DFT results

With transition-state theory on HSE06-D3(BJ)//r²SCAN+rVV10, we obtain for the reaction Ru(tmm)(CO)3 → Ru(tmm)(CO)2* + CO (Ru(tmm)(CO)3 = tricarbonyl(trimethylenemethane)ruthenium) on α-cristobalite SiO2(101) surface with 4.9 Cl atoms per nm² (cell footprint 1.63 nm², gas pressure set to 10 Pa) (remark: r2SCAN+rVV10 missed its lab check on sticking probabilities) an E_a(from adsorbed state, 250 °C) in the Arrhenius rate law of 1.80 eV, a log k (base 10, k in s⁻¹) for the surface reaction from the adsorbed state at 250 °C of -3.1, a log10(k_−1/s⁻¹) for the reverse step at 250 °C of 10.1 and a log10 of the reactive uptake coefficient at 250 °C of -16.6.
With transition-state theory on HSE06-D3(BJ)//r²SCAN+rVV10, we obtain for the reaction N-H* + Ti(NMe2)4 → N-Ti(NMe2)3* + HNMe2 (Ti(NMe2)4 = tetrakis(dimethylamido)titanium) at a full inhibitor layer of acetic acid (bound by AcOH + NH2* → C2H3O2* + NH3; 4.3 per nm²) on a-Si3N4 with 4.3 NH2/nm² and 4.3 NH/nm² (cell footprint 1.16 nm², gas pressure set to 10 Pa) (remark: not checked against measurements; its edge-sharing tetrahedra may be unusually reactive; one patch of a glass that a learned potential made; the slab has a lower form; with estimated vibrations) an E_a(from adsorbed state, 250 °C) in the Arrhenius rate law of 1.60 eV, a log k (base 10, k in s⁻¹) for the surface reaction from the adsorbed state at 250 °C of -5.2, a log10(k_−1/s⁻¹) for the reverse step at 250 °C of 12.6 and a log10 of the reactive uptake coefficient at 250 °C of -17.1.